Sc2Ge (001) (P4/nmm), t_film = 22.3 Å; LDA; DOS near E_F (about ±0.2 eV): 0.810 states/eV per atom
FePt2Ni8 (100) (C2/m), t_film = 12.3 Å; r²SCAN; DOS near E_F (about ±0.2 eV): 0.810 states/eV per atom; spin polarization around the Fermi energy: -65.21 %; largest local magnetic moment (spin contribution): 3.196 Bohr magnetons